Calculated properties

Within RPBE//rev-vdW-DF2, the CH₂CHCHCH/Ir(100) adsorption system (remark: the same calculation in rev-vdW-DF2 missed its lab check) is found to have a ΔEf [CH₄(g)/H₂(g) reference] of 3.67 eV.
Within RPBE//rev-vdW-DF2, SiHI2 adsorbed on Si-terminated TaSi2(10-12) precovered with 6.5 I per nm² (1.53 nm² cell) (remark: the same calculation in rev-vdW-DF2 missed its lab check on clean surfaces; the surface itself rearranges; the layer rearranges into a higher form than its reference, and a lower one may exist; the search may have missed a lower arrangement of the layer) is found to have an E_form (ref. HI(g), SiH₄(g), H₂(g)) of 0.61 eV.
Ti(N(CH3)2)Cl adsorbed on Si/Ti-terminated C54-TiSi2(131) (axes a < b < c) was studied in rev-vdW-DF2 (remark: this method missed its lab check), where its reaction energy of formation from solid titanium and the gases CH₄, NH₃, HCl and H₂ equals -2.75 eV.
the CHCNH/Pt(111) adsorption system was studied in r²SCAN+rVV10//rev-vdW-DF2 (remark: the same calculation in rev-vdW-DF2 missed its lab check), where its E_form (ref. CH₄(g), NH₃(g), H₂(g)) equals 3.01 eV.